First-principles data

Formula  System  Theory  Remark  Result
amorphous InGaZnO4 cooled from the melt at 3 K/ps  In atom (bonded to 6 O; to 5 O without the defect; 3.48 Å from the defect) at interstitial H (charge -1; as H on metal; nearest metals Zn at 1.6 Å, Zn at 1.8 Å, Ga at 3.0 Å, Zn at 3.4 Å and Zn at 3.4 Å)  LAK on r²SCAN geometries  such values missed their lab check, which had only other elements; a learned potential made the glass; usually not the lowest form at this charge; includes a lasting rearrangement of the glass  C_Q(¹¹⁵In) 261 MHz
non-crystalline In–Ga–Zn oxide with [In]:[Ga]:[Zn] = 2:1:1  In atom (bonded to 5 O at 2.07 to 2.31 Å), non-defective cell, melt-quench realization 2  LAK on r²SCAN geometries  such values missed their lab check, which had only other elements; a learned potential made the glass  C_Q(¹¹⁵In) 212 MHz
amorphous In2O3  In atom (bonded to 6 O; 3.23 Å from the defect) at interstitial H (charge -1; as a hydroxyl; nearest metals In at 2.4 Å, In at 2.5 Å, In at 2.6 Å, In at 2.8 Å and In at 3.1 Å)  r²SCAN  such values missed their lab check, which had only other elements; a learned potential made the glass; the structure isn't a minimum in HSE06; metals trap two of the electrons, and in HSE06 such forms are almost never as stable as charge +1; includes a lasting rearrangement of the glass  C_Q(¹¹⁵In) -246 MHz; electric field gradient asymmetry parameter 0.42
non-crystalline In–Ga–Zn oxide with [In]:[Ga]:[Zn] = 4:1:1  In atom (bonded to 5 O; to 6 O without the defect; 2.82 Å from the defect) at interstitial H (charge -1; as a hydroxyl; nearest metals In at 2.6 Å, In at 2.6 Å, Zn at 2.7 Å, In at 2.8 Å and In at 2.8 Å)  r²SCAN  such values missed their lab check, which had only other elements; a learned potential made the glass; metals trap two of the electrons, and in HSE06 such forms are almost never as stable as charge +1  C_Q(¹¹⁵In) -304 MHz; electric field gradient asymmetry parameter 0.79